Al$_{2}$BP$_{3}$ in P3m1 (under 1.5 GPa pressure) was studied in r2SCAN, where its change in volume equals -1.436 %. the lithium thallium chloride LiTlCl$_{2}$ in Cmcm (-3% equibiaxial strain in (010)) was studied in r2SCAN, where its longest distance from Tl to its first shell of neighbours equals 3.277 Å and its strain normal to the (010) plane equals 3.154 %. the lithium ruthenium arsenide LiRuAs in P-62m was studied in HSE06, where its calculated band gap equals 0.0 eV. Within PBEsol, B$_{7}$N$_{4}$P$_{3}$ in I-4m2 is found to have a bulk modulus of 255 GPa. Within r²SCAN+SOC, the iron nickel selenide FeNi$_{2}$Se$_{4}$ in C2/m (remark: doubtful) is found to have a density of states within about 0.2 eV of the Fermi level of 0.455 states/eV per atom, a largest spin moment on one atom of 3.275 μB and a largest orbital moment on one atom, in size of 0.068 μB. Within PET-OMat-S (machine-learned potential), intermetallic ScPd$_{5}$Al$_{4}$ in P4/mmm (remark: without LO-TO splitting) is found to have a highest zone-center phonon of 305 cm⁻¹. the copper tin lead sulfide Cu$_{4}$SnPbS$_{6}$ in Cm was studied in HSE06, where its volume equals 21 Å³ per atom. Within PET-OMat-S (machine-learned potential), B2 TiCo in Pm-3m (+4.5% shear strain between [001] and [110]) is found to have an energy relative to the unstrained cell of 5.569 meV/atom and a shear stress of 2.969 GPa.